Calculated properties

the W vacancy on Si-terminated C11b WSi2(112), top atoms shifted to the lowest form found in the cut's own cell
functional: RPBE + transition-state theory with r2SCAN vibrations
remark: the same calculation in r2SCAN missed its lab check on pure metals' adatoms; its lowest form is Si vacancy plus W vacancy plus Si adatom; a lower path may exist; may depend on the cell's size; this form of the face wouldn't be stable in equilibrium; may not be converged with the cell's size
lg(δD) for surface mass transport parallel to [111̄], δD in cm³/s, T = 100 °C, stoichiometric crystal: -77.3
lg(δD) for surface mass transport parallel to [111̄], δD in cm³/s, T = 300 °C, stoichiometric crystal: -52.9
lg(δD) for surface mass transport parallel to [111̄], δD in cm³/s, T = 400 °C, stoichiometric crystal: -46.2